DFT results

formula  symmetry  system  theory  remark  result
orthorhombic Cu-Al compound Cu<sub>3</sub>Al  Pmmn  randomly distributed Al vacancies, concentration 25% on the aluminum sublattice, 6.2 per 100 sites overall  PBEsol  -  shortest Al–Al distance 3.50 Å; d<sub>min</sub>(Al–Cu) 2.50 Å; shortest Cu–Cu distance 2.43 Å
clean c-TaN(100) with a distorted structure  -  intact adsorbed Mo(CO)6, adsorption density 0.65 nm⁻²  r²SCAN on r²SCAN+rVV10 geometries  the thin slab distorts; the surface is metastable, as it has a lower form  Φ (with adsorbate) 4.28 eV